Calculated properties

Compound & System & Method & Remark & Result \\
\hline
hydroxylated α-cristobalite SiO$_{2}$(101) surface with a single-silanol density of 4.9 OH/nm² & etch step (*O)3SiF + HF(g) + H2O(g) → (*O)2SiF2 + *OH + H2O(g) (HF breaking the Si-O back bond, with H2O as the proton's relay), periodic surface cell, 1.63 nm² in area & r2SCAN+rVV10 & not checked against measurements & combined adsorption energy of the two reactant molecules before reaction (negative = exothermic) -1.33 eV; ΔE$_{r}$ from isolated reactants to desorbed products 0.08 eV; ΔE (separated reactants → separated products, best site) -0.47 eV; E(adsorbed products) − E(separated reactants) -0.47 eV \\
slab of Si(110) whose top-layer atoms are each capped with one F & etch step (*Si)(*SiF)2SiF + H2O(g) + H2O(g) → (*Si)(*SiF)2Si(OH) + HF(g) + H2O(g) (H2O replacing F, with a second H2O as the proton's relay), simulation box with 1.25 nm² in-plane area & HSE06-D3(BJ)//r2SCAN+rVV10 with a CCSD(T) cluster correction & not checked against measurements & combined adsorption energy E$_{ads}$ of both molecules in the pre-reaction complex (negative if favourable) -0.86 eV; relative energy of the separated products (separated reactants = 0) 0.19 eV; final-state energy relative to the separated reactants (products still adsorbed) -0.06 eV; E(both gaseous products desorbed) − E(both adsorbed) 0.25 eV \\